| compound | system | theory | remark | quadrupolar coupling constant CQ of ¹¹⁵In [MHz] | asymmetry parameter of the electric-field-gradient (EFG) tensor | net spin within the atom's Voronoi cell [electrons] | spin-up minus spin-down s occupation in the atom's PAW sphere [electrons] | p-orbital spin population in the atom's PAW sphere [electrons] |
|---|---|---|---|---|---|---|---|---|
| cubic In2O3 | Be incorporated on the In sublattice, charge 0, spin 1/2, on the In site with 6 O at a mean 2.19 Å, about C1 symmetry, nucleus: In with 6 O at 2.18 to 2.20 Å, 3.7 Å from the atom with the most spin | HSE06 hybrid DFT | a lower, rearranged state exists | 151 | 0.16 | -0.001 | -0.001 | -0.001 |